Calculated properties

formula & symmetry & theory & result \\
\hline
Ce2TaNbN6 & P21/c & DFT (r2SCAN) & m$_{h}$* along b 0.25 m_0; out-of-plane hole effective mass (⊥ ab) 0.35 m_0; effective mass of holes in the a direction 0.44 m_0 \\
Ti$_{4}$WBi$_{2}$ & I4/mcm & DFT (r2SCAN) & ⟨V$_{Bader}$⟩(Ti) 12.8 Å³; ⟨V$_{Bader}$⟩(W) 24.9 Å³; ⟨V$_{Bader}$⟩(Bi) 35.7 Å³ \\